DFT results

r2SCAN-D4//ωB97X-D3(BJ) predicts that the gas-phase DEA reaction SiCl3I + e⁻ → SiCl2I + Cl⁻ (remark: not checked against measurements) has a reaction threshold energy from thermochemistry at 0 K of 0.82 eV.
r2SCAN meta-GGA gives a Ga atom (bonded to 5 O; 3.36 Å from the defect) at interstitial H (charge -1; as H on metal; nearest metals Zn at 1.6 Å, Zn at 2.0 Å, Zn at 2.6 Å, Ga at 3.1 Å and Ga at 3.2 Å) in low-density non-crystalline InGaZnO4 (mass density 5.53 g/cm³) (remark: such values missed their lab check; a learned potential made the glass; usually not the lowest form at this charge) a ⁷¹Ga quadrupole coupling constant (C_Q) of 20.7 MHz and a quadrupolar asymmetry parameter η_Q of 0.58.
ωB97X-D3(BJ) predicts that an intermediate of the gas-phase reaction Mo(MeCp)(CO)2(NO) + Si(NH2)4 → Mo(NH2)(CO)2(NO) + Si(NH2)3(cyclo[C(CH3)CHCHCHCH]) (singlet, with both the old and the new bonds; second reactant: a molecular model of an amino group; surface modeled: silicon nitride) has an entropy difference ΔS vs. free reactants (298 K, 1 bar) of -217.6 J/(mol K), a d(Mo–N) of the additional bond between the reactants of 2.25 angstrom, a Mo-N Mayer bond order (extra bond between the reactants) of 0.47 and a Hirshfeld partial charge summed over the first reactant's atoms of 0.06 e.
RPBE//rev-vdW-DF2 gives Nb(CH2)(CH3) adsorbed on Si-terminated NbSi2(10-12) (remark: the same calculation in rev-vdW-DF2 missed its lab check) a formation energy relative to Nb(s), CH4(g) and H2(g) of 1.35 eV.
B3LYP-D4/C-PCM with no outer waters gives the neutral complex [Cu(C4H4O4)(H2O)5] in water (octahedral, doublet, ligand bound by 1 carboxyl O; ligand, in any protonation state: succinate) a Cu–O(carboxyl) distance of 1.958 angstrom, a distance from Cu to the nearest coordinated water oxygen of 2.035 angstrom and a longest Cu–OH2 bond length of 2.369 angstrom.
ωB97M-V//ωB97X-D3(BJ) gives the gas-phase dissociation SiPh(OMe)3⁺ → SiPh(OMe)2⁺ + OCH3 (remark: not checked against measurements) a dissociation energy at 0 K of 2.15 eV.
r2SCAN+rVV10 gives a surface Ru atom (bonded to 9 Ru, and to N of the adsorbate; 0.1 Å above the adsorbate-free surface's top heavy atom) beside the adsorbed product of the step NH3 → NH2* + H* (NH3 dissociates at a bond to H) on clean Ru(0001) surface (coverage 0.99 per nm²) (remark: the product may have lower forms) a min. Ru-Ru bond distance of 2.61 angstrom, an upper end of the Ru–Ru bond-length range of 2.74 angstrom and a surface–adsorbate Ru–N bond length of 2.09 angstrom.
B2GP-PLYP-D3(BJ)//ωB97X-D3(BJ) predicts that the gas-phase EI fragmentation AlH(NH2) + e⁻ → [Al(NH2)]⁺ + H + 2e⁻ (remark: not checked against measurements) has a reaction threshold energy from thermochemistry at 0 K of 10.08 eV.
r2SCAN+rVV10 predicts that one H2O molecule in organosilicate glass (SiCOH) with one methyl group to three Si (modelled as Si30C10O55H30) (at one cell's lowest site, centred 2.68 Å from the nearest atom of the undisturbed glass, closest contact H to O 2.14 Å, at rest) (remark: the glass is a bond-switching model) has a largest harmonic wavenumber of the guest species with the host immobilized of 3820 cm⁻¹, a 2nd highest harmonic eigenfrequency of the guest with the glass immobilised of 3720 cm⁻¹, a harmonic wavenumber ν̃ of the 3rd highest guest mode in a rigid glass matrix of 1620 cm⁻¹, a 4th highest harmonic vibrational wavenumber of the guest in the rigid glass of 440 cm⁻¹, a 5th highest harmonic vibrational wavenumber of the guest in the rigid glass of 310 cm⁻¹ and a 6th highest harmonic vibrational wavenumber of the guest in the rigid glass of 270 cm⁻¹.
ωB97M(2)//PBE0-D3(BJ) gives the gas-phase reaction AlH2F → AlH + HF (remark: not checked against measurements) a heat of reaction at 298 K (ΔH, negative if exothermic) of 296.2 kJ mol⁻¹.
r2SCAN+rVV10 on rev-vdW-DF2 geometries predicts that an ordered monolayer of the phosphonic acid C6H7O3P (R-PO(OH)2 → RPO3* + H2, R = phenyl) on bare Mo(110) (4.09 molecules per nm², 2 per cell) (remark: not checked against measurements) has a SAM formation energy per molecule vs the unfunctionalized surface and gas-phase precursor (negative if exothermic) of -3.82 eV and a work function of the bare surface of 4.77 eV.
r2SCAN+rVV10 gives a top Al atom (originally bonded to 5 F) carrying 2 py (py = pyridine) on α-AlF3(01-12) at its fivefold site (1.92 nm² cell) (remark: a state may be metastable) a Bader partial charge on the aluminum atom of 2.63 e, a sum of the Bader charges of the ligands of 0.12 e, an Al atom outward displacement of 1.12 angstrom, a d_min(Al–surface) of 1.78 angstrom and a number of remaining Al–surface bonds of 4.
RPBE//r2SCAN+rVV10 gives the reaction BH3(g) → BH2* + H* (dissociative adsorption; BH2 goes to the Ge atom and H to the Ga atom) at the two atoms of one dimer (bare Ge and bare Ga) on clean Ge(001)-(2×1) (2.56 nm² cell) (remark: not checked against measurements) a precursor-state adsorption energy before reaction (negative = bound) of -1.00 eV, an energy change on going from the separated reactants to the product of -0.45 eV and a reaction energy relative to the separated reactants, product at the best site found of -0.84 eV.
r2SCAN-D4//ωB97X-D3(BJ) predicts that the gas-phase dissociative ionization e⁻ + SiCl3(OiPr) → SiCl2(OiPr) + Cl⁺ + 2 e⁻ (remark: not checked against measurements) has a reaction threshold energy from thermochemistry at 0 K of 17.71 eV.
r2SCAN meta-GGA gives substitutional Re on the W site at the maximum of the generalized stacking fault energy (GSFE) curve for 1/2[11-1] slip on the (112) plane in W (Im-3m, cubic) (remark: not checked against measurements) a ΔE_seg (site adjacent to the fault plane, nearest position, negative = segregation favored) of -0.339 eV.
r2SCAN+rVV10 predicts that a gain peak (mostly the wag of CH2 bonded to C and N) in the infrared difference spectrum (after less before, reacting groups only, field normal to the surface, 20 cm-1 line width) of the step Ge-H* + Hf(NEtMe)4 → Ge-Hf(NEtMe)3* + HNEtMe on Ge(100)-(2×1), with one H on each dimer atom (1.3 nm² cell) (remark: the product may have lower forms) has a ν̃_harm of 1376 cm⁻¹.
ωB97M-V/C-PCM//B3LYP-D4 gives the oxidation of the germanium–hydrogen bond of GeF3-H with H2O2 in aqueous medium (3 further explicit waters, etchant at 1 mol/L, multistep oxidation) (remark: this method missed its lab check) a Gibbs free energy of the reactant complex relative to the separated reactants at 25 °C of 41.8 kJ mol⁻¹, a Gibbs energy of the first transition state relative to the separated reactants (2 Ge-O bonds form, 25 °C) of 43.8 kJ/mol, a Gibbs free energy of the first intermediate (adduct) relative to the separated reactants at 25 °C of 7.5 kJ mol⁻¹, a relative Gibbs energy of the adduct INT2 (25 °C, separated reactants as zero) of 34.3 kJ mol⁻¹ and a relative Gibbs energy of the post-reaction complex (25 °C, separated reactants as zero) of -375.2 kJ mol⁻¹.
transition-state theory on r2SCAN-D4//PBE0-D3(BJ) predicts that the gas-phase reaction W(NtBu)2(NMe2)2 + SiH4 → W(NtBu)2H(NMe2) + SiH3(NMe2) (remark: not checked against measurements; a lower saddle may have been missed) has a lg(k′/s⁻¹) at 200 °C and 100 Pa coreactant partial pressure, pseudo-first-order of -4.5, a lg(k′/s⁻¹) at 300 °C and 100 Pa coreactant partial pressure, pseudo-first-order of -3.5 and a lg(k′/s⁻¹) at 400 °C and 100 Pa coreactant partial pressure, pseudo-first-order of -2.8.
r2SCAN with HSE06 band edges gives Ag on Al's site in zinc-blende AlAs (F-43m) (in the growth that favours it most, with chemical potentials relative to the elements of 0 eV for Ag and -1.25 eV for Al) (remark: not checked against measurements) an E_form at the VBM (q = 0) of 1.93 eV and an E_form at the VBM (q = -2) of 4.01 eV.
rev-vdW-DF2 predicts that the (110) surface of CoSi (P213) (outer planes as cut: CoSi/Si/Si/CoSi at depths of 0.0/0.6/1.0/1.6 Å) (remark: not checked against measurements) has a workfunction of 5.00 eV. In the lab, CoSi (P213) shows a work function of 4.87 eV (polycrystal).
ωB97M-V/C-PCM//B3LYP-D4 with no outer waters and a literature proton hydration energy predicts that the solution-phase equilibrium [Co(H2O2)(O2)(H2O)4]⁺ ⇄ [Co(HO2)(O2)(H2O)4] + H⁺ (solvent: water) (ligand, in any protonation state: peroxide) (remark: the same calculation in ωB97M-V/SMD missed its lab check; a ligand is largely a radical, so the oxidation state is only formal) has an acid ionization constant (pK_a) at 25 °C of 3.1.
PBE0-D3(BJ) predicts that the gas-phase reaction SiH2I2 + NH3 → SiHI2(NH2) + H2 has a heat of reaction at 298 K (ΔH, negative if exothermic) of -47.0 kJ mol⁻¹ and a ΔS of reaction at T = 298 K and p = 1 bar of -16 J/(mol K).
HSE06 on r2SCAN geometries predicts that a Ga atom (neighbours O at 1.85, 1.86 and 1.86 Å; H at 1.53 Å; nearest metal Ga at 2.94 Å; 1.53 Å from the defect) at interstitial H (charge -1; as H on metal; nearest metals Ga at 1.5 Å, Ga at 2.1 Å, In at 2.8 Å, Ga at 2.8 Å and In at 2.9 Å) in a-InGaO (In:Ga = 1:2) (remark: such values missed their lab check; a learned potential made the glass; usually not the lowest form at this charge) has a ⁷¹Ga quadrupole coupling constant (C_Q) of -16.9 MHz and a quadrupolar asymmetry parameter η_Q of 0.51.
r2SCAN+rVV10 gives C_S substitutional impurity in unsupported 2D penta-PdS2 (remark: such values missed their lab check) a (0/-1) charge transition level above the VBM of 1.78 eV, a (0/-1) charge transition level below the CBM of -0.35 eV and an ε(0/-1) − E_vac of -3.97 eV.
HSE06 hybrid DFT predicts that an O vacancy holding one H in amorphous In-Zn oxide (In:Zn = 1:5) (remark: a learned potential made the glass; not checked against measurements) has a std. dev. of ΔE_r per H over sites, vacancy filled from H2 gas, charge 0 when empty and +1 when filled, Fermi level at the conduction band minimum of 0.32 eV and a std. dev. of ΔE_r per H over sites, vacancy filled from H2 gas, charge +2 when empty and +1 when filled, Fermi level at the conduction band minimum of 0.44 eV.
r2SCAN+rVV10//rev-vdW-DF2 predicts that CH2CCH2 adsorbed on Al/Rh-terminated RhAl(110) (remark: the same calculation in rev-vdW-DF2 missed its lab check on binding energies) has a harmonic ΔG_ads at 200 °C, 10 Pa of -0.47 eV, a harmonic ΔG_ads at 300 °C, 10 Pa of -0.20 eV and a harmonic ΔG_ads at 400 °C, 10 Pa of 0.07 eV.
r2SCAN meta-GGA predicts that an O atom (neighbours In at 2.08 Å (which has 4 O), In at 2.11 Å (6 O), Zn at 2.11 Å (4 O), In at 2.25 Å (6 O); 2.93 Å from the defect) at an O vacancy holding one H (charge 0; as H on metal; the missing O was bonded to 3 In and 1 Ga; nearest metals In at 1.8 Å, In at 1.9 Å, In at 2.5 Å, In at 3.3 Å and In at 3.4 Å) in amorphous multicomponent oxide with In, Ga and Zn cations in a mole ratio of 4:1:1 (remark: not checked against measurements; a learned potential made the glass; it may ionize in a larger cell; this form is never the stable one in HSE06) has a ¹⁷O Fermi contact term of -65.0 MHz, a smallest-magnitude principal value of the ¹⁷O hyperfine tensor of -50.0 MHz, an intermediate-magnitude principal value of the ¹⁷O hyperfine tensor of -50.0 MHz and a ¹⁷O hyperfine principal value (largest in magnitude) of -96.0 MHz.
HSE06 (relaxed in HSE06) predicts that O interstitial in an amorphous Ga-Zn mixed oxide (Ga:Zn = 2:1 by moles of metal) (at a site where it rests at charge 0 as a peroxide ion, with O bonded to Ga at 1.92 Å, Zn at 1.96 Å, and O bonded to Ga at 1.87 Å) (remark: a learned potential made the glass; not checked against measurements, and a related check on crystals missed; the RPA puts such levels lower in energy; one site in one model) has a (0/-2) charge transition level below the CBM of 1.86 eV.
ωB97X-D3(BJ) predicts that gaseous MoCl5(NHtBu) (name: (tert-butylamido)pentachloromolybdenum) (remark: the neutral has a lower form) has an E_ZPE of 3.988 eV.
ωB97X-D3(BJ) predicts that gaseous SiH2Me (name: dihydrido(methyl)silicon) has an E_ZPE of 1.407 eV, an ω_min (harmonic) of 188 cm⁻¹ and a highest harmonic frequency of 3154 cm⁻¹.
r2SCAN meta-GGA gives Mg and Zr co-doped wurtzite GaN (12.5% and 12.5% of cation sites, respectively) (stress-free, one quasi-random Ga36Mg6Zr6N48 cell, single domain) (remark: not checked against measurements) a stiffness coefficient C11 of 298 GPa, a stiffness coefficient C12 of 131 GPa, a stiffness coefficient C13 of 108 GPa, a stiffness coefficient C33 of 266 GPa and a stiffness coefficient C44 of 82 GPa.
transition-state theory on r2SCAN+rVV10 gives the reaction Si-O + H2 → Si-H + H-O of one molecule with one Si-O bond in a-SiOC (9 at.% C, H-free, Si42C10O64 supercell) (at one 1.7 Å bond picked for a low transition state, with the attacked Si bonded to 3 O and 1 C, and the leaving O to 2 Si at an angle of 125° to the bond) (remark: not checked against measurements; the glass is a bond-switching model; no tunnelling or back reaction) a log₁₀ A (pre-exponential factor A in s⁻¹, with zero-point correction, 25 °C) of 9.3, a log10 of the reaction rate constant k in s⁻¹ at 400 °C, starting from the molecular precursor state beside the bond of -2.7, a log10 of the reaction rate per bond in s⁻¹ at 400 °C, in equilibrium with the gas at 1 bar of -4.6, a log₁₀ A (pre-exponential factor A in s⁻¹, with zero-point correction, 400 °C) of 9.2, a log10 of the reaction rate constant k in s⁻¹ at 900 °C, starting from the molecular precursor state beside the bond of 2.2 and a log10 of the reaction rate per bond in s⁻¹ at 900 °C, in equilibrium with the gas at 1 bar of 0.2.